GGA-PBEsol run on Na4BaAs2 [R-3m, rhombohedral], +3% biaxial strain in the (10-10) plane, other dimensions held finished: harmonic average of the effective mass of holes over crystal directions = 0.182 m_0, strain energy = 8.767 meV atom⁻¹, mean in-plane normal stress in the tension-positive convention = 1.662 GPa